Calculated properties

r2SCAN meta-GGA gives Zn2As3Br in C2/c a hole effective mass (harmonic mean over directions) of 0.571 mₑ. r2SCAN meta-GGA gives Ba4S3O in C2/m a hole effective mass (harmonic mean over directions) of 0.604 mₑ. HSE06 hybrid DFT predicts that CsHSe in Pm (remark: doubtful) has a hole effective mass (harmonic mean over directions) of 0.878 mₑ. GLLB-SC gives Pb2Sn2TeS2Se in Cm (remark: doubtful) a hole effective mass (harmonic mean over directions) of 0.132 mₑ.